Calculated properties

An In atom (with a share of the trapped electrons; neighbours O at 2.13, 2.17, 2.24 and 2.41 Å; nearest metal Zn at 2.53 Å; 2.88 Å from the defect) at interstitial H (charge -1; as a hydroxyl; nearest metals Zn at 2.6 Å, In at 2.7 Å, In at 2.7 Å, Zn at 2.9 Å and In at 2.9 Å) in amorphous In-Ga-Zn-O (In:Ga:Zn = 2:1:2) was studied in r2SCAN meta-GGA (remark: not checked against measurements; a learned potential made the glass; it may ionize in a larger cell; metals trap two of the electrons, and in HSE06 such forms are almost never as stable as charge +1; without the cell's charged background, about 0.2 eV higher per unit of positive charge; with the core hole its sign may differ), where its In 1s binding energy shift in the initial-state approximation, relative to the In mean in the pristine film equals -0.07 eV and its initial-state contribution to the In 1s binding energy shift, referenced to the same atom with no defect present equals -0.27 eV. Within LAK on r²SCAN geometries, an In atom (bonded to 5 O; 3.87 Å from the defect) at an O vacancy holding one H (charge +1; as H on metal; the missing O was bonded to 1 In, 2 Ga and 1 Zn; nearest metals Ga at 1.8 Å, Zn at 2.1 Å, In at 2.3 Å, Ga at 2.3 Å and Ga at 3.4 Å) in amorphous InGaZnO<sub>4</sub> (a-InGaZnO<sub>4</sub>) (remark: such values missed their lab check, which had only other elements; a learned potential made the glass) is found to have a quadrupole coupling constant C_Q of ¹¹⁵In of -268 MHz. a Si₂Ge≡Ge• centre near the SiO<sub>2</sub>/relaxed Si<sub>0.75</sub>Ge<sub>0.25</sub>(001) interface (0.9 Å into the Si0.75Ge0.25 from interface 1, total charge +1, reaction: Ge-H + H on an anion → bare Ge + H2) was studied in r2SCAN meta-GGA (remark: one path at one site in one model; the reactants have a lower arrangement; the same calculation in HSE06 missed its lab check), where its E<sub>a</sub> (forward) equals 0.23 eV and its energy of the final state relative to the initial state equals -0.23 eV. Within transition-state theory on optB88-vdW//r²SCAN+rVV10, HfCl4 adsorbed on a full inhibitor layer of bis(dimethylamino)dimethylsilane (bound by SiMe2(NMe2)2 + H* → SiC4H12N* + C2H7N; 1.7 per nm²), less one molecule per cell, on amorphous HfO<sub>2</sub> with 6.7 OH per 100 Å² of surface (A = 1.19 nm² per cell) (remark: not checked against measurements; one patch of a glass that a learned potential made; with estimated vibrations) is found to have an Arrhenius activation energy for molecular desorption (250 °C) of 2.08 eV, a log10(k<sub>des</sub>/s⁻¹) for molecular desorption at 150 °C of -6.6, a log10(k<sub>des</sub>/s⁻¹) for molecular desorption at 250 °C of -1.9 and a log10(k<sub>des</sub>/s⁻¹) for molecular desorption at 350 °C of 1.4.